{"compound": "triclinic LiIn7Ge7O24(SO4)", "space_group": "P1, #1", "method": "r2SCAN", "total magnetic moment per atom [Bohr magnetons per atom]": 0.00}
{"compound": "tetragonal Li2MgHfO4", "space_group": "P-4m2, #115", "method": "r2SCAN", "total magnetic moment per atom [Bohr magnetons per atom]": 0.00}
{"compound": "BiMg2ZnTe5", "space_group": "P3m1", "method": "rev-vdW-DF2", "total magnetic moment per atom [Bohr magnetons per atom]": 0.00}
{"compound": "orthorhombic MgB2C2", "space_group": "Pnnm, #58", "method": "HSE06", "total magnetic moment per atom [Bohr magnetons per atom]": 0.00}
{"compound": "trigonal MoONH", "space_group": "P3m1, #156", "method": "r²SCAN+rVV10", "total magnetic moment per atom [Bohr magnetons per atom]": 0.00}
{"compound": "rhombohedral NaNiVO4", "space_group": "R-3, #148", "method": "r²SCAN+U", "total magnetic moment per atom [Bohr magnetons per atom]": 0.00}
{"compound": "orthorhombic La2W2O9", "space_group": "Pbcn, #60", "method": "r2SCAN", "total magnetic moment per atom [Bohr magnetons per atom]": 0.00}
{"compound": "TlBaCaY(C2O4)4·8H2O", "space_group": "I-4", "method": "r²SCAN+rVV10", "total magnetic moment per atom [Bohr magnetons per atom]": 0.00}